Computed values

ScGa2AlO6 [R3], -3% biaxial strain in the (0001) plane by MACE-MPA-0 (machine-learned potential) => energy relative to the unstrained cell 25.13 meV/atom, mean in-plane stress, positive in tension -13.88 GPa
N<sub>5</sub>Nb<sub>3</sub>Ta<sub>2</sub> [P-6m2], -1.5% biaxial strain in the (0001) plane by PW91 (remark: doubtful) => density of states within about 0.2 eV of the Fermi level 0.070 states/eV per atom